Within DFT-PBEsol, TiMoC₂ (space group P4/mmm, No. 123) is found to have an elastic stiffness c13 of 122.5 GPa, an elastic stiffness c33 of 729.1 GPa, an elastic stiffness c44 of 186.4 GPa, a νH of 0.219, a longitudinal sound speed in the polycrystalline material of 9.368 km s⁻¹ and a transverse wave speed cT in a polycrystalline solid of 5.621 km s⁻¹.
silver antimony disulfide (space group R3m, No. 160) was studied in DFT-PBEsol, where its elastic stiffness c13 equals 57.14 GPa, its elastic stiffness c33 equals 148.7 GPa, its elastic stiffness c44 equals 8.60 GPa, its νH equals 0.390, its longitudinal sound speed in the polycrystalline material equals 4.014 km s⁻¹ and its transverse wave speed cT in a polycrystalline solid equals 1.703 km s⁻¹.
Within DFT (LDA), Sn₂ZrTiO₄S₂ (space group I4mm, No. 107) is found to have an elastic stiffness c13 of 79.19 GPa, an elastic stiffness c33 of 92.21 GPa and an elastic stiffness c44 of 23.62 GPa.
magnesium diboride (space group P6/mmm, No. 191) (constrained to the HoB₂ lattice) was studied in DFT-r2SCAN, where its elastic stiffness c13 equals -23.71 GPa, its elastic stiffness c33 equals 158.5 GPa, its elastic stiffness c44 equals 29.76 GPa, its νH equals 0.109, its longitudinal sound speed in the polycrystalline material equals 8.369 km s⁻¹ and its transverse wave speed cT in a polycrystalline solid equals 5.545 km s⁻¹.
Na₆SbBi (space group P-6m2, No. 187) was studied in DFT-r2SCAN, where its elastic stiffness c13 equals 3.99 GPa, its elastic stiffness c33 equals 48.10 GPa, its elastic stiffness c44 equals 8.85 GPa, its νH equals 0.229, its longitudinal sound speed in the polycrystalline material equals 3.403 km s⁻¹ and its transverse wave speed cT in a polycrystalline solid equals 2.017 km s⁻¹.
Within DFT (LDA), Ge₂Y₂Te₅ (space group P-3m1, No. 164) is found to have an elastic stiffness c13 of 20.33 GPa, an elastic stiffness c33 of 57.47 GPa, an elastic stiffness c44 of 17.48 GPa and a νH of 0.249.
Within DFT-PBEsol, Al5P3As2 (space group I-4m2) is found to have an elastic stiffness c13 of 61.35 GPa, an elastic stiffness c33 of 118.6 GPa, an elastic stiffness c44 of 55.82 GPa, a νH of 0.274, an estimated Vickers hardness (empirical correlation) of 6.515 GPa and a longitudinal sound speed in the polycrystalline material of 6.869 km s⁻¹.
Cd₆S₅Se (space group P3m1, No. 156) was studied in DFT-PBEsol, where its elastic stiffness c13 equals 43.38 GPa, its elastic stiffness c33 equals 93.43 GPa, its elastic stiffness c44 equals 14.55 GPa, its νH equals 0.369, its longitudinal sound speed in the polycrystalline material equals 4.077 km s⁻¹ and its transverse wave speed cT in a polycrystalline solid equals 1.859 km s⁻¹.